compound  case  theory  remark  initial-state Zn 1s binding-energy shift (relative to its element's mean in the defect-free film) [eV]  initial-state Zn 1s binding-energy shift (relative to the same atom without the defect) [eV]
indium zinc oxide (amorphous, 1 In per 2 Zn)  Zn atom (bonded to 4 O; 3.38 Å from the defect) at an O vacancy (charge 0; the missing O was bonded to 2 In and 2 Zn; nearest metals Zn at 1.7 Å, In at 2.1 Å, In at 2.1 Å, Zn at 2.7 Å and Zn at 3.3 Å)  DFT (r2SCAN)  not checked against measurements; a learned potential made the glass; it may ionize in a larger cell; with the core hole its sign may differ  0.06  -0.02